monolayer GaSe-type AlTe on a polar monolayer of α-In2Se3, 1×1 on 1×1 cells, the polar layer strained to fit, as the polar layer's dipole switches from away from GaSe-type AlTe to toward it
functional: rev-vdW-DF2 with spin-orbit coupling
remark: not checked against measurements
change in the conduction band offset (GaSe-type AlTe's edge minus the polar layer's): -0.883 eV
change in the mean electrostatic potential at GaSe-type AlTe's atoms relative to the polar layer's: 0.885 V